DFT results

AlBAs2 (R3m) by r2SCAN => average volume per atom 18.2 Å³ per atom
LaGa2 (P6/mmm), -3.6% biaxial strain in the (11-20) plane, other dimensions held by r2SCAN (remark: without LO-TO splitting) => highest optical phonon frequency at Γ 275 cm-1